DFT results

rhombohedral AlF3, Y_Al by DFT-HSE06 (remark: the host's gap may be too narrow) -> (+/0) defect level above the top of the valence band 0.18 eV, (+/0) defect level below the bottom of the conduction band 10.36 eV
gas-phase dissociative ionization e⁻ + BH(OEt) → BH + OEt⁺ (rearranged) + 2 e⁻ by CCSD(T)//ωB97X-D3(BJ) (remark: not checked against measurements) -> thermodynamic threshold (T = 0 K) 11.31 eV
gaseous RhCp(NCMe), name: (acetonitrile)(cyclopentadienyl)rhodium by ωB97M-V//ωB97X-D3(BJ) (remark: not checked against measurements) -> first vertical ionization energy 5.79 eV, adiabatic ionisation energy 5.55 eV
TaN in Fm-3m, random substitution of nitrogen by hydrogen, 12.0 per 100 lattice sites, or 24% of the N sites, atoms at rest, averaged over directions by PBEsol + Kubo-Greenwood (remark: not checked against measurements; the perfect host distorts too; part may come from the host's own distortion) -> residual (zero-temperature) resistivity 132 micro-ohm cm, specific residual resistivity of the defects ρ0/c 11 μΩ cm per % of sites
wurtzite Zn0.67Mg0.33O with Hf on 4.17% of the cation sites and compensating vacancies on 4.17% of the cation sites, stress-free, one quasi-random Zn28Mg16Hf2O48 cell, single domain by DFT-r2SCAN (remark: the same calculation in r2SCAN+rVV10 missed its lab check) -> piezoelectric tensor component d33 29.7 pm/V, piezoelectric tensor component d31 -11.1 pm/V, piezoelectric tensor component d15 -8.0 pm/V, d33,f piezo coefficient of a clamped thin film (c-axis direction) 12.90 pm/V
alpha-quartz SiO2 in P3221, C on Si's site next to C on Si's site, charge +1, spin 1/2, about C1 symmetry, nucleus: C with 3 O at 1.27 to 1.28 Å, part of the defect, 3.99 Å from the atom with the most spin by DFT-HSE06 -> smallest-magnitude principal component of the carbon-13 HFC tensor -0.29 MHz, principal ¹³C hyperfine coupling constant of intermediate magnitude -0.30 MHz, ¹³C hyperfine tensor eigenvalue with the largest absolute value 0.58 MHz, core contribution to A_iso(¹³C) 0.00 MHz
aqueous equilibrium [Ag(S2O3)(H2O)]⁻ + S2O3²⁻ ⇌ [Ag(S2O3)2]³⁻ + H2O, ligand, in any protonation state: thiosulfate by r²SCAN-D4/SMD//B3LYP-D4 with 12 explicit outer waters (remark: the same calculation in ωB97M-V/SMD missed its lab check; the method's mean absolute error on like measurements is 1.9 log units) -> common logarithm of the equilibrium binding constant at 25 °C 9.3
tetragonal (P42/nmc) ZrO2:Mg with Mg at a cation-site fraction of 9.38% and compensating V_O at an O-site fraction of 4.69%, stress-free, one quasi-random Zr29Mg3O61 cell by DFT-r2SCAN (remark: not checked against measurements; the atoms moved further after the cell was relaxed, which leaves some stress) -> average high-frequency dielectric constant ε∞ 4.87
Pt in Fm-3m, (111) cleavage through a layer of substitutional Cu on Pt sites, 3.72 Cu per nm² or 1 per 4 primitive cells of the plane, neutral cell, cut between atomic planes 2.27 Å apart by r²SCAN+rVV10 on r²SCAN geometries (remark: the same calculation in r2SCAN missed its lab check) -> relaxed ΔW_sep per Cu atom (bulk-to-surface E_seg, negative if embrittling) 0.38 eV, relative change in relaxed W_sep vs. the pure crystal 5.4 %
clean β-Si3N4(0001) surface, band of the skeletal bend at N bonded to two C and Hf (mixed with the skeletal bend at Hf bonded to four N and Si; one mode per cell) at the reacting site after the step Hf(NEtMe)4 → Hf(NEtMe)3* + NEtMe*, 1.5 nm² cell by rev-vdW-DF2 (remark: not checked against measurements; the product may have lower forms) -> IR intensity per cell with the field normal to the surface 0.0 km/mol
clean Mo(110), ordered monolayer of the carboxylic acid C12H24O3 (R-COOH → RCOO* + ½ H2, R = 11-hydroxyundecyl), 4.77 molecules per nm², 1 per cell by BEEF-vdW on rev-vdW-DF2 geometries (remark: not checked against measurements) -> substrate work function before coating 4.79 eV
bare Cu(111), ordered monolayer of the thiol C6HF5S (R-SH → RS* + ½ H2, R = pentafluorophenyl), 2.6 molecules per nm², 1 per cell by r²SCAN+rVV10 on rev-vdW-DF2 geometries (remark: this kind of calculation missed its lab check; without the metal adatoms that real thiolates bind; such changes were mostly too negative) -> work function shift ΔΦ on coating 0.07 eV
SiCl4 adsorbed on Mo/Si-terminated tetragonal MoSi2(110) by detailed balance with unit sticking on RPBE//rev-vdW-DF2 (remark: the same calculation in rev-vdW-DF2 missed its lab check on binding energies) -> desorption rate constant at 200 °C, log10(k/s⁻¹) 12.5, desorption rate constant at 300 °C, log10(k/s⁻¹) 13.0, desorption rate constant at 400 °C, log10(k/s⁻¹) 13.3
H_i in a-In-Ga-O (In:Ga = 1:5), 180-atom sample no. 6 by HSE06 + transition-state theory with r²SCAN prefactors (remark: a learned potential made the glass; the activation energy is too high, to judge by measurements) -> Arrhenius Ea of defect diffusivity D, charge +1, 100–400 °C 1.53 eV, log10 of the diffusion prefactor in cm²/s (charge +1, 100 to 400 °C) -1.5
amorphous In2O3 with one O atom replaced by F, at an O site originally bonded to In at 2.12 Å, In at 2.12 Å, In at 2.18 Å, In at 2.25 Å by DFT-HSE06 (remark: a learned potential made the glass; not checked against measurements; one site in one model) -> ΔE_rxn of O vacancy filling (½F2 reference, charge 0 → +1, EF = EC, negative when favored) -4.87 eV, ΔE_rxn of O vacancy filling (½F2 reference, charge +2 → +1, EF = EC, negative when favored) -4.16 eV
In-Ga-Zn oxide (amorphous, 2:1:2 metal atomic ratio), Zn atom (bonded to 4 O at 1.89 to 1.99 Å), defect-free, quenched sample 4 by r²SCAN with semicore states (remark: such values missed their lab check; a learned potential made the glass) -> ⁶⁷Zn NQCC (C_Q) 21.8 MHz